Computed values

- GaAl4As4Sb (space group Cm, monoclinic), V(As)⁰ (site 4 of 4), 30-atom cell, from the pure elements: TPSS (remark: doubtful: it includes the strain energy of another functional's geometry) formation energy 3.76 eV
- sodium tin antimonide NaSnSb (space group P6_3mc, hexagonal), Cu(i)⁰, 24-atom cell, from the pure elements: r²SCAN (remark: doubtful) formation energy 1.07 eV
- Ti2CN (space group R-3m), neutral C vacancy, 28-atom cell, from the pure elements: GGA-PBEsol formation energy 0.80 eV
- fluorite-type SrF2, V(Sr)⁰, 24-atom cell, F-rich: SevenNet-l3i5 (machine-learned potential) formation energy 1.88 eV